We ran r2SCAN meta-GGA on Pt2Zn3Al (Cmmm) and found that its density is 9.73 g/cm³, its cohesive energy is 3.80 eV/atom and its states at Fermi level is 0.228 per eV per atom.